First-principles data

| compound | symmetry | system | functional | remark | Hf-177 isotropic HFCC [MHz] | ¹⁷⁷Hf dipolar HFC A_dip (A∥ = A_iso + 2A_dip) [MHz] |
|---|---|---|---|---|---|---|
| monoclinic hafnia | P21/c | defect pair of the H interstitial and La replacing Hf (H(i)–La(Hf)), charge -1, spin 1/2, about C1 symmetry, nucleus: Hf with 7 O at 2.04 to 2.24 Å, 5.64 Å from the atom with the most spin | r2SCAN on HSE06 geometries | hardly checked against measurements for such a metal; this charge is never the stable one; the orbital term is left out, and may be large; the isotropic part lacks core polarization | 12.8 | -0.38 |